HSE06 hybrid DFT run on tetragonal Li₄HfS₄ in I4̄2m finished: cell volume per atom = 21.9 A^3/atom
LAK run on rhombohedral HfTi₂C₂ in R3̄m finished: density of states N(E) averaged over approximately EF ± 0.2 eV = 0.575 states/eV per atom
DFT (PBEsol) run on MnP-type NiSi in Pnma finished: intrinsic resistivity at 300 K = 8.8 μΩ-cm [experimental value: resistivity 14 μΩ cm]
PET-OMAD-S (machine-learned potential) run on monoclinic ordered SiTe₁.₅S₀.₅ in C2 (remark: doubtful: it relaxed to a cell whose proportions differ from the given one's by over 8%) finished: G_Hill = 12.21 GPa, Hill-averaged Young's modulus = 29.18 GPa, Γ-point frequency of the computational cell's topmost phonon branch = 464.8 cm^-1, Poisson's ratio (Voigt–Reuss–Hill average) = 0.195, longitudinal acoustic velocity (polycrystalline average) = 2.689 km/s, vt (polycrystal) = 1.656 km/s